Calculations on half-Heusler NbRuSb (F-43m) with r2SCAN yield a volume per atom of 19.5 Å³ per atom.
Calculations on Lu<sub>3</sub>O<sub>4</sub> (#15) with r2SCAN yield a volume per atom of 14.8 Å³ per atom.
Calculations on Ni<sub>3</sub>SiH (#221) with r2SCAN yield a volume per atom of 8.8 Å³ per atom.
Calculations on dibarium ferrite (#63) with r2SCAN yield a volume per atom of 18.6 Å³ per atom.
Calculations on Pd<sub>2</sub>HfTaSe<sub>6</sub> (#12) with r2SCAN+rVV10 yield a volume per atom of 22.8 Å³ per atom.
With r2SCAN, we obtain for MnFeGa<sub>2</sub> (#59) a volume per atom of 13.4 Å³ per atom.
Calculations on YCu<sub>3</sub>Sb<sub>3</sub> (#176) with r2SCAN+rVV10 yield a volume per atom of 19.8 Å³ per atom.
With r2SCAN+rVV10, we obtain for Mg5CrAs4 (P21/m) a volume per atom of 20.6 Å³ per atom.
With r2SCAN, we obtain for InTi<sub>3</sub>N<sub>3</sub> (#129) a volume per atom of 12.1 Å³ per atom.
With HSE06+D3, we obtain for La<sub>2</sub>FeS<sub>4</sub> (#11) a volume per atom of 22.3 Å³ per atom.
With r2SCAN+rVV10, we obtain for AgInAsO<sub>5</sub> (#139) a volume per atom of 12.4 Å³ per atom.
Calculations on LaMoN<sub>3</sub> (#33) with r2SCAN yield a volume per atom of 13.8 Å³ per atom.